Computed values

formula & case & functional & remark & energy relative to the average O site (charge +1) [eV] \\
\hline
H_i in a melt-quenched a-InGaZnO$_{4}$ model, dT/dt = -3 K/ps during the quench & O-Ga1Zn2 sites, averaged & DFT-r2SCAN & a learned potential made the glass; not checked against measurements & -0.21 \\